Computed values

When CsMgCrF6 in P312 is calculated with r2SCAN+U, the average electron effective mass is 20.00 m_0.
We ran DFT-r2SCAN on cubic Lu2RhIr in Fm-3m, cubic and found that its ratio of absorption cross-section to particle volume for a small sphere suspended in water at wavelengths of 400 to 700 nm is 28 μm²/μm³ and its ratio of absorption cross-section to particle volume for a small sphere suspended in water at wavelengths of 700 to 1350 nm is 4.2 μm²/μm³.